Calculated properties

GGA-PBEsol gives Ge1 Ir1 Pd1 [P4/nmm] a V/N of 15 Å^3/atom. GGA-PBE gives Al12 As3 Bi1 P6 Sb2 [P1] a V/N of 24 Å^3/atom.